Computed values

We ran DFT (LDA) on SnC3O8 (C2) (remark: doubtful: it includes the strain energy of another functional's geometry) and found that its ΔE_f is -1.34 eV/atom.